Computed values

Calculations on the (010) surface of GeSiO4 (Cmmm) (12.3 Å film) with MS2 yield a valence band maximum below the vacuum level of 8.00 eV.